Simulation summary

## orthorhombic MoPt2 (Immm, no. 71), (001) surface, 16.5 Å film
EAM (force field) results
surface energy: 2.3 J/m2